First-principles data

We ran GGA-PBE on B20 cobalt monogermanide (space group P213) and found that its atomic volume is 12.5 A^3/atom.
We ran r2SCAN+rVV10 on scheelite-type sodium perrhenate (+3.6% equibiaxial strain in (001)) and found that its CBM effective mass is 4.14 m_0.
We ran GGA-PBE on gallium aluminum nitride (GaAl3N4) (space group P3m1) and found that its atomic volume is 11.1 A^3/atom.
When Sc3C2I (space group P-3m1) is calculated with GGA-PBEsol, the formation energy per atom is -0.79 eV atom⁻¹.